Calculated properties

manganese nickel aluminum silicide (MnNi₄Al₂Si) (R-3m) by Meep, on r2SCAN => dense L/S contrast of the mask 96.7 %, mask's best-focus shift between two pitches 5.6 nm
vanadium oxyphosphate (C2) by r2SCAN+U => K_0 49 GPa
calcium gold oxide (CaAuO₂) (Cmce) by r2SCAN => elastic shear modulus 37 GPa, E-modulus 99 GPa
Ge(BO₃)Cl (P2₁3) by HSE06 => cell volume per atom 20.9 A^3/atom
Y₅SeS₄ (I4/m) by r2SCAN => net spin moment 0.00 μB per atom
antiperovskite Mn₃HgN, j: 1.2, double counting: fixed, bands: r2scan, kelvin: 600 by r2SCAN+DMFT at 600 K with J = 1.2 eV and a fixed double counting => relative resistivity variation (assumed scattering rate 1/τ → 0.1/τ) 1 %, paramagnetic PF (DMFT, 600 K) 0.0 μW/(cm K²), κ_e(600 K) from paramagnetic DMFT 6.7 W/(m·K)
zinc gallium tin nitride (ZnGa₂SnN₄) (P-42m) by r2SCAN => average sound velocity v_m 4.12 km s⁻¹, maximum sound velocity over all directions 7.39 km s⁻¹, speed of the slowest acoustic mode in its slowest direction 2.81 km s⁻¹, acoustic impedance Z (polycrystal) 43.3 MRayl, minimum lattice thermal conductivity at room temperature (Cahill model) 1.22 W/(m·K)
cobalt titanium tantalum oxide (CoTiTa₂O₈) (Cmmm) by r2SCAN+U => cell volume per atom 11.2 A^3/atom
In₂B₃Se₃ (P-1) by HSE06 => theoretical direct gap E_g^dir 1.53 eV
YScPo₂ (P-3m1) by r2SCAN => cell volume per atom 30.2 A^3/atom
Ba2HfZrO6 (Fm-3m) by PBEsol => formation energy per atom -3.40 eV per atom
stannite-type Cu₂CdSiTe₄ by r2SCAN+rVV10 => K_0 57 GPa